DFT results

When monoclinic FeCrSc2Si2C [Cm, #8] is calculated with r2SCAN, the Sc 3d PDOS per atom integrated over occupied states is 1.9, the occupied Sc 3d band center relative to the Fermi level is -2.35 eV, the Cr 3d PDOS per atom integrated over occupied states is 5.2, the occupied Cr 3d band center relative to the Fermi level is -2.20 eV, the Fe 3d PDOS per atom integrated over occupied states is 6.8 and the occupied Fe 3d band center relative to the Fermi level is -2.49 eV.

When monoclinic Cu2SiS3 [Cc, #9] is calculated with r2SCAN, the Cu 3d PDOS per atom integrated over occupied states is 9.8, the barycentre of the filled part of the Cu 3d band referenced to the valence band edge Ev is -1.99 eV, the Si 3p PDOS per atom integrated over occupied states is 2.2, the S 3p PDOS per atom integrated over occupied states is 4.8 and the barycentre of the filled part of the S 3p band referenced to the valence band edge Ev is -4.69 eV.